Calculated properties

formula & symmetry & system & theory & remark & result \\
\hline
theta-Al2O3 & C2/m & - & PBEsol & - & minimum first-shell coordination distance d$_{min}$ of O 1.763 Å; first-shell O bond distance (max.) 2.002 Å \\
InSc2BN4 & Cm & +1.5% biaxial strain in the (010) plane & r2SCAN & doubtful & hole eff. mass (directional harmonic avg.) 0.339 m₀ \\
Lu2In2AlGaN6 & Pm & - & PBE & - & mean Lu-site bond distance (CN = 6) 2.316 Å \\
CoNi$_3$B$_2$ & C2 & (100) biaxial strain, ε = -3.6% & PBE & - & computed bandgap 0.00 eV \\
GaAlP2 & P-4m2 & - & PBE & - & arithmetic mean of the Voigt and Reuss shear moduli 49.02 GPa; Young's modulus (Voigt–Reuss–Hill average) 122.0 GPa; elastic constant C$_{11}$ 153.9 GPa; elastic constant C$_{12}$ 28.25 GPa; elastic constant C$_{13}$ 56.64 GPa \\
NaSnHBr$_2$ & P4/mmm & - & PBEsol & - & average volume per atom 27.0 A^3/atom \\
LuCu$_2$Tl & Fm-3m & - & vdW-DF-cx & - & enthalpy of formation -0.15 eV atom⁻¹ \\
InGa5P3As3 & Pm & +2% uniaxial strain along [001] & PBEsol & - & average volume per atom 22.4 A^3/atom \\
Mg4SnSiO8 & P3m1 & - & MACE-MPA-0 (machine-learned potential) & - & K$_0$ 96 GPa \\
cubic perovskite CaRuO$_3$ & - & with the lattice vectors of SrRuO$_3$ & LDA & - & average DOS within approximately ±0.2 eV of the Fermi level 0.723 states/eV per atom; degree of spin polarisation around E$_F$ 14.48 %; highest spin magnetic moment among all atomic sites 0.810 μB \\
Sc$_3$CdC & Pm-3m & - & PBE & without LO-TO splitting & top zone-centre optical mode 373 cm^-1 \\
AlN & Fm-3m & (110) in-plane biaxial strain of -4.5%, no out-of-plane cell relaxation & PBE & - & elastic strain energy 81.55 meV per atom; average in-plane stress (σ$_{xx}$ + σ$_{yy}$)/2 (tensile > 0) -37.67 GPa \\
Ho4DyMn2Sb & I4/mcm & - & PBE & - & a 7.702 Å; lattice parameter c 13.54 Å \\
Sn$_3$S$_5$Se & P3m1 & - & GLLB-SC & - & hole eff. mass (directional harmonic avg.) 0.599 m₀ \\
CdCl2-type NiCl$_2$ & - & (0001) in-plane biaxial strain of -4.5%, no out-of-plane cell relaxation & B3LYP & - & total magnetic moment per atom 0.67 μB/atom \\
rorisite (CaFCl) & P4/nmm & - & r²SCAN+D3(BJ) & - & low-frequency dielectric constant 9.3 \\